DFT results

clean Co(0001), surface Co atom (bonded to H and 9 Co, and to C of the adsorbate; level with the adsorbate-free surface's top heavy atom) beside the adsorbed product of the step NMe2* → MeN=CH2* + H* (earlier: NMe2 is adsorbed alone), θ = 1.19 nm⁻²; PBEsol ΔSCF on r²SCAN+rVV10 geometries (remark: its lab check passed, but had no case like this; its calibration, in a metal, may not carry over; the product may have lower forms; about the mean of a spin-split line); core-level Co 2p3/2 binding energy (from the Fermi level, calibrated to one measured line) 778.26 eV